DFT results

When monoclinic MgCd₅Hg₂Se₈ (space group Cm) is calculated with WC (remark: doubtful: it includes the strain energy of another functional's geometry), the enthalpy of mixing ΔH_mix from the R3m end members Cd₃HgSe₄ and Mg₃HgSe₄ is 0.361 meV/atom.

We ran WC on monoclinic Mg₂CdHgSe₄ (space group Cm) (remark: doubtful: it includes the strain energy of another functional's geometry) and found that its enthalpy of mixing ΔH_mix from the R3m end members Cd₃HgSe₄ and Mg₃HgSe₄ is 0.088 meV/atom.